Calculated properties

MnCuYGe2 (I-4m2, tetragonal) was studied in GGA-PBEsol, where its V/N equals 17 Å³/atom.